compound & symmetry & theory & DOS near E_F (about ±0.4 eV) [states/eV per atom] \\
\hline
Ba₃LaAg₄ intermetallic & P4/mmm & vdW-DF-cx & 0.858 \\